First-principles data

Formula; Space group; Case; Theory; Remark; Result
4H-SiC; #186; Rh_C defect, 4H structure, rhodium relaxes away from the quasi-cubic carbon site, net charge -1, 1 × 10^20 defects/cm^3, ignoring scattering by free carriers; PBEsol (partly with r2SCAN force constants) + T-matrix and Boltzmann transport; "the same calculation in r2SCAN missed its lab check on dopants that give free carriers; the defect's scattering is probably a little low; from a small supercell, whose images affect the defect strongly"; "lattice thermal conductivity at 300 K (perpendicular to c) 137 W/(m K); lattice thermal conductivity at 300 K (along c) 124 W/(m K)"
monoclinic ZrO2; P21/c; Ta migration by the interstitial mechanism, path: the lowest for long-range travel along one line, charge +2; DFT (r2SCAN); "a rival form or path lies close; the supercell may bias an open shell's anisotropy; a doubtful electronic state; not checked against measurements"; "migration barrier at a hydrostatic volume change of -1.5% 2.681 eV; migration barrier at a hydrostatic volume change of +1.5% 2.687 eV; migration barrier at +2% biaxial strain in the (001) plane 2.442 eV; migration barrier at -1% strain under uniaxial stress along [100] 2.648 eV; migration barrier at +1% strain under uniaxial stress along [100] 2.696 eV"